When a C atom (in a molecule with no bond to the surface; bonded to 3 H and C) of intact adsorbed Si(nPr)(OMe)3 on silylated SiO$_{2}$ (α-cristobalite, (101) face) with 2.4 –OSi(CH₃)₃ and 2.4 residual OH per nm² (surface coverage 0.61 nm⁻²) is calculated with PBEsol ΔSCF on r²SCAN+rVV10 geometries (remark: its lab check passed, but had no case like this; one of several forms of this termination), the binding energy E$_{b}$ of the carbon 1s level with respect to the vacuum level of the surface without adsorbates (calibrated to one measured line) is 290.08 eV.

When a C atom (in a molecule with no bond to the surface; bonded to 3 C and Ru; one of 2 alike) of intact adsorbed Ru(EtCp)2 on hydroxylated monoclinic HfO$_{2}$(-111) surface (2.3 terminal OH/nm², 2.3 bridging OH/nm²) (surface coverage 0.76 nm⁻²) is calculated with r²SCAN ΔSCF on r²SCAN+rVV10 geometries (remark: its lab check passed, but had no case like this), the binding energy E$_{b}$ of the carbon 1s level with respect to the vacuum level of the surface without adsorbates (calibrated to one measured line) is 289.74 eV.